DFT results

crystal & system & method & smallest Si-Cu spacing around the Si solute [Å] & smallest Si-Al spacing around the Si solute [Å] & Voronoi volume V_V of solute Si [Å^3] \\
\hline
Si on the Al site at the (112)[11̄0] symmetric tilt grain boundary in θ-CuAl₂ & solute at its minimum-energy site, area per solute 0.83 nm² & r2SCAN & 2.36 & 2.55 & 14.5 \\